With rev-vdW-DF2, we obtain for TiPtSe2Te2 (space group Pm, no. 6) a ΔH_f of -0.6 eV atom⁻¹. With DFT (PBEsol), we obtain for GeSi3O8 (space group C2, no. 5) a length of lattice vector a of 7.096 Å, a lattice parameter b of 7.090 Å and a unit-cell parameter c of 6.989 Å. With PBE+D3(BJ), we obtain for a two-dimensional structure of Hf2TiS6 (space group C2/m, no. 12) (2-layer slab) an ionization potential (IP) of 6.1 eV. Calculations on N substituting for O (site 3 of 4) in ScInSi2O7 (space group C2) (1 in 21) with PBEsol0 yield a calculated ε(lowest unoccupied) − ε(highest occupied) of 3.421 eV, a net μ_spin per cell of 1 μB and a maximum local spin moment of 0.561 μB. With DFT-LDA, we obtain for the (11-20) surface of Hg3Zn2SeTe4 (space group R3m) (4.4 Å film) an ionization potential (IP) of 5.4 eV. Calculations on an IrPd2NiGe2(001) slab (space group P-4m2, no. 115) (t_film = 12.9 Å) with DFT (PBE) yield a mean density of states in a window of roughly ±0.2 eV centred on E_F of 0.479 states/eV per atom. Calculations on a SnGeSe2(110) slab (space group Cmc21, no. 36) (t_film = 12.5 Å) with r2SCAN meta-GGA yield a conduction band minimum below the vacuum level of 3.6 eV. With DFT (PBE), we obtain for a pyrite-type ruthenia(110) slab (t_film = 6.8 Å) (remark: doubtful: it includes the strain energy of another functional's geometry) a surface energy per unit area of 1.6 J/m².